compound & space group & case & theory & remark & surface energy per unit area [J/m²] \\
\hline
intermetallic Ta$_3$Al$_2$ & P4/mbm, no. 127 & (100) slab, 17.3 Å thin film & EAM (force field) & - & 1.06 \\
intermetallic ZrPdAg & I4mm, no. 107 & (110) slab, 9.8 Å thin film & PET-OMAD-S (machine-learned potential) & - & 1.46 \\
La$_2$AsSe & P4/mmm, no. 123 & (110) slab, 12.1 Å thin film & PET-MAD-S 1.6 (machine-learned potential) & - & 0.62 \\
Co2Pt & Pnma & (100) surface, 10.3 Å film & MACE-MPA-0 (machine-learned potential) & - & 2.35 \\
Zn$_3$Cd$_2$S$_4$Se & Imm2, no. 44 & (100) slab, 7.9 Å thin film & r2SCAN+rVV10 & doubtful: it includes the strain energy of another functional's geometry & 0.57 \\
sodium ruthenium bismuth oxide NaRuBi$_2$O$_6$ & P2$_1$/c, no. 14 & (001) slab, 12.0 Å thin film & r²SCAN & not the ground state & 0.77 \\
SrSbO$_2$Cl & P2$_1$/m, no. 11 & (010) slab, 6.2 Å thin film & HSE06 & - & 0.41 \\
MgIn$_2$Se$_4$ (magnesium indium selenide) & I-42m, no. 121 & (101) slab, 20.7 Å thin film & PBEsol & - & 0.48 \\
intermetallic Au$_3$Cu & R-3m, no. 166 & (11-20) slab, 4.3 Å thin film & PBEsol & - & 1.35 \\
InGaS2 & C2/c & (100) surface, 11.7 Å film & HISS & doubtful: it includes the strain energy of another functional's geometry & 0.01 \\
SrAu3Sn2 & C2/m & (001) surface, 13.2 Å film & HISS & doubtful: it includes the strain energy of another functional's geometry & 0.62 \\
magnesium zinc fluoride MgZn$_2$F$_6$ & P-31m, no. 162 & (10-10) slab, 8.8 Å thin film & vdW-DF3-opt2 & doubtful: it includes the strain energy of another functional's geometry & 0.81 \\
intermetallic Pt$_8$Ag & P-31m, no. 162 & (10-10) slab, 8.3 Å thin film & EAM (force field) & - & 2.48 \\
Ba$_2$SbSnP & P2$_1$/m, no. 11 & (010) slab, 4.6 Å thin film & PBEsol & - & 0.48 \\
intermetallic Mg$_2$Y$_3$In & P4/mmm, no. 123 & (110) slab, 5.3 Å thin film & AM05 & doubtful: it includes the strain energy of another functional's geometry & 1.13 \\
intermetallic Hf$_5$RuRh$_4$ & P4/mmm, no. 123 & (110) slab, 9.3 Å thin film & r²SCAN & - & 1.71 \\